| compound | system | method | remark | result |
|---|---|---|---|---|
| amorphous indium gallium zinc oxide with an atomic ratio of In:Ga:Zn = 1:4:1 | O atom (neighbours Ga at 1.80 Å (which has 4 O), Ga at 2.03 Å (3 O), In at 2.11 Å (5 O); 3.17 Å from the defect) at an O vacancy (charge 0; the missing O was bonded to 1 In and 3 Ga; nearest metals Ga at 1.5 Å, Ga at 2.0 Å, Ga at 2.4 Å, In at 2.5 Å and Ga at 3.2 Å) | LAK on r²SCAN geometries | such values missed their lab check; a learned potential made the glass | C_Q (e²qQ/h) of ¹⁷O 5.08 MHz; EFG asymmetry parameter η 0.20 |
| amorphous In-Zn oxide (In:Zn = 1:2) | O atom (bonded to 1 In and 3 Zn; 3.79 Å from the defect) at interstitial H (charge -1; as H on metal; nearest metals In at 1.8 Å, Zn at 1.9 Å, Zn at 2.1 Å, In at 2.9 Å and In at 2.9 Å) | HSE06 on r²SCAN geometries | such values missed their lab check; a learned potential made the glass; usually not the lowest form at this charge | C_Q (e²qQ/h) of ¹⁷O -2.98 MHz |
| amorphous indium gallium zinc oxide with an atomic ratio of In:Ga:Zn = 1:3:6 | O atom (bonded to 5 Zn; to 4 Zn without the defect; 3.09 Å from the defect) at an O vacancy with one H 2.5 Å away (charge -1; as H on metal; the missing O was bonded to 1 Ga and 2 Zn; the metals nearest to the vacant site are Zn at 1.3 Å, Ga at 1.7 Å, Ga at 2.8 Å, Zn at 2.9 Å and Zn at 3.4 Å) | DFT (r2SCAN) | such values missed their lab check; a learned potential made the glass; metals trap two of the electrons, and in HSE06 such forms are almost never as stable as charge +1 | C_Q (e²qQ/h) of ¹⁷O -1.15 MHz; EFG asymmetry parameter η 0.55 |
| amorphous Ga-Zn-O with Ga:Zn = 5:1 | O atom (bonded to 3 Ga; 2.92 Å from the defect) at interstitial H (charge -1; as H on metal; nearest metals Ga at 1.7 Å, Zn at 1.7 Å, Ga at 3.0 Å, Ga at 3.1 Å and Ga at 3.2 Å) | DFT (r2SCAN) | such values missed their lab check; a learned potential made the glass; usually not the lowest form at this charge; includes a lasting rearrangement of the glass | C_Q (e²qQ/h) of ¹⁷O 5.58 MHz; EFG asymmetry parameter η 0.24 |
| amorphous indium gallium zinc oxide with an atomic ratio of In:Ga:Zn = 5:1:6 | O atom (bonded to 1 In and 3 Zn; 3.45 Å from the defect) at an O vacancy holding one H (charge +1; as H on metal; the missing O was bonded to 3 In; nearest metals In at 2.1 Å, In at 2.3 Å, In at 2.5 Å, Zn at 3.4 Å and In at 3.5 Å) | LAK on r²SCAN geometries | such values missed their lab check; a learned potential made the glass | C_Q (e²qQ/h) of ¹⁷O -2.51 MHz |
| amorphous Ga-Zn-O with Ga:Zn = 1:2 | O atom (bonded to 1 Ga and 3 Zn; 3.58 Å from the defect) at an O vacancy (charge +2; the missing O was bonded to 1 Ga and 2 Zn; nearest metals Zn at 2.0 Å, Ga at 2.0 Å, Zn at 2.2 Å, Ga at 3.2 Å and Zn at 3.2 Å) | LAK on r²SCAN geometries | such values missed their lab check; a learned potential made the glass; includes a lasting rearrangement of the glass | C_Q (e²qQ/h) of ¹⁷O 2.90 MHz |
| amorphous In-Zn-O with In:Zn = 2:1 | O atom (bonded to 2 In and 2 Zn at 1.94 to 2.22 Å), pristine structure from quench run 7 | DFT (r2SCAN) | such values missed their lab check; a learned potential made the glass | C_Q (e²qQ/h) of ¹⁷O 1.96 MHz; EFG asymmetry parameter η 0.09 |
| amorphous In-Ga oxide (In:Ga = 1:2) | O atom (bonded to 2 In and 1 Ga; 3.97 Å from the defect) at interstitial H (charge -1; as H on metal; nearest metals In at 1.8 Å, In at 1.9 Å, Ga at 2.6 Å, Ga at 3.0 Å and Ga at 3.1 Å) | DFT (r2SCAN) | such values missed their lab check; a learned potential made the glass; usually not the lowest form at this charge; includes a lasting rearrangement of the glass | C_Q (e²qQ/h) of ¹⁷O 3.30 MHz; EFG asymmetry parameter η 0.58 |
| amorphous In-Ga-O with In:Ga = 1:1 | O atom (bonded to 3 In and 1 Ga; 3.22 Å from the defect) at an O vacancy (charge +2; the missing O was bonded to 3 In and 1 Ga; nearest metals In at 2.1 Å, Ga at 2.2 Å, In at 2.3 Å, In at 2.6 Å and Ga at 3.4 Å) | DFT (r2SCAN) | such values missed their lab check; a learned potential made the glass | C_Q (e²qQ/h) of ¹⁷O 4.12 MHz; EFG asymmetry parameter η 0.35 |
| amorphous indium gallium zinc oxide with an atomic ratio of In:Ga:Zn = 2:3:1 | O atom (bonded to 2 Ga and 1 Zn; 3.00 Å from the defect) at an O vacancy (charge 0; the missing O was bonded to 2 In, 1 Ga and 1 Zn; nearest metals Zn at 1.4 Å, In at 1.8 Å, In at 2.3 Å, Ga at 2.7 Å and Ga at 3.8 Å) | DFT (r2SCAN) | such values missed their lab check; a learned potential made the glass | C_Q (e²qQ/h) of ¹⁷O 6.45 MHz; EFG asymmetry parameter η 0.61 |
| amorphous indium gallium zinc oxide with an atomic ratio of In:Ga:Zn = 10:1:1 | O atom (bonded to 3 In; 2.69 Å from the defect) at interstitial H (charge +1; as a hydroxyl; nearest metals In at 2.4 Å, In at 2.6 Å, In at 2.7 Å, In at 2.8 Å and In at 3.1 Å) | LAK on r²SCAN geometries | such values missed their lab check; a learned potential made the glass | C_Q (e²qQ/h) of ¹⁷O 3.91 MHz |
| amorphous indium gallium zinc oxide with an atomic ratio of In:Ga:Zn = 1:2:1 | O atom (bonded to 3 Ga and 1 Zn at 1.89 to 2.15 Å), pristine structure from quench run 7 | DFT (r2SCAN) | such values missed their lab check; a learned potential made the glass | C_Q (e²qQ/h) of ¹⁷O 3.22 MHz; EFG asymmetry parameter η 0.70 |